ordered CdS0.5Se0.5 (Pmn21), (100) facet, 4.2 Å slab by DFT (LDA) -> E_vac − E_VBM 6.15 eV